r²SCAN with HSE06's shift gives non-crystalline Zn$_{0.39}$Sn$_{0.34}$Ga$_{0.27}$O$_{1.48}$ (remark: a learned potential made the glass) an index of refraction at 633 nm of 2.030.

r²SCAN with HSE06's shift predicts that amorphous In37Zn37Mg26 oxide (remark: a learned potential made the glass) has an index of refraction at 633 nm of 2.021.

r²SCAN with HSE06's shift gives amorphous Zn55In37Sn8 oxide (remark: a learned potential made the glass) an index of refraction at 633 nm of 2.134.

r²SCAN with HSE06's shift predicts that amorphous Si45N30C25 at 2.381 g/cm³ (remark: a learned potential made the glass; this method failed a lab check: refractive index) has an index of refraction at 633 nm of 2.264.

r²SCAN with HSE06's shift gives non-crystalline In$_{0.46}$Sn$_{0.28}$Zn$_{0.18}$Ga$_{0.08}$O$_{1.55}$ (remark: a learned potential made the glass) an index of refraction at 633 nm of 2.099.

r²SCAN with HSE06's shift predicts that amorphous B68H12C11N9 at 2.025 g/cm³ (remark: a learned potential made the glass; this method failed a lab check: refractive index) has an index of refraction at 633 nm of 2.946.

r²SCAN with HSE06's shift predicts that non-crystalline Sn$_{0.42}$Ga$_{0.38}$Zn$_{0.2}$O$_{1.61}$ (remark: a learned potential made the glass) has an index of refraction at 633 nm of 2.008.

r²SCAN with HSE06's shift predicts that amorphous Ga65In35 oxide (remark: a learned potential made the glass) has an index of refraction at 633 nm of 1.976.